First-principles data

Task: estimate the LDA (VWN) result for Hf2ZrS4Se2 in P3m1, #156.
Answer: calculated direct band gap 1.165 eV

Task: estimate the HSE06 result for ScAlF6 in Fm-3m, #225 (fixed YAlF6 cell).
Answer: calculated direct band gap 8.333 eV